Computed values

Compound & System & Functional & Remark & Quadrupole coupling C_Q of ¹⁷O [MHz] & Field-gradient asymmetry η \\
\hline
low-density amorphous InGaZnO4 (4.75 g/cm³) & O atom (bonded to 1 In, 1 Ga and 1 Zn at 1.80 to 2.06 Å), sample 4, generated by quenching, no defect introduced & DFT (r2SCAN) & such values missed their lab check; a learned potential made the glass & 4.28 & 0.61 \\